Calculated properties

Calculations on HCl + Ti(OH)₃(OTiF(OH)₂) → TiFCl(OH)₂ + Ti(OH)₄ (in water) (pure water as a continuum only, non-dissociated solutes at 1 mol/L) with DLPNO-CCSD(T)/CBS//B3LYP-D4 plus ωB97M-V/SMD solvation (remark: checked against only a few measurements) yield a ΔG_rxn at 25 °C of -13.2 kJ mol⁻¹.

Calculations on the aqueous reaction H2O2 + GeH2(OH)(SnH3) → H2O + GeH2(OH)(OSnH3) (undissociated molecules at 1 mol/L in pure water, no explicit solvent) with PBE0-D3(BJ)/SMD//B3LYP-D4 (remark: checked against only a few measurements) yield a ΔG_rxn at 25 °C of -341.7 kJ mol⁻¹.

With r²SCAN-D4/SMD//B3LYP-D4, we obtain for the aqueous reaction HF + H11N5Si3 (SMILES N[Si]1(N)N[SiH2]N[SiH2]N1) → SiF(NH2)2(NHSiH2NHSiH2NH2) (pure water as a continuum only, non-dissociated solutes at 1 mol/L) (remark: checked against only a few measurements; the continuum hydrates HF too weakly) a ΔG_rxn at 25 °C of -74.3 kJ mol⁻¹.

With ωB97M-V/C-PCM//B3LYP-D4, we obtain for HF + Hf(OH)₃(NHHf(OH)₃) → Hf(OH)₃(NH₂) + HfF(OH)₃ (in water) (pure water as a continuum only, non-dissociated solutes at 1 mol/L) (remark: checked against only a few measurements) a ΔG_rxn at 25 °C of -88.2 kJ mol⁻¹.